compound  system  method  remark  quadrupole coupling C_Q of ⁷¹Ga [MHz]
amorphous InGaZnO4 of low density (5.53 g/cm³)  Ga atom (bonded to 4 O; to 5 O without the defect; 2.35 Å from the defect) at an O vacancy (charge +2; the missing O was bonded to 3 Ga and 1 Zn; nearest metals Ga at 2.1 Å, Zn at 2.3 Å, Ga at 2.4 Å, Ga at 2.4 Å and Ga at 3.1 Å)  HSE06 on r²SCAN geometries  such values missed their lab check; a learned potential made the glass  -17.4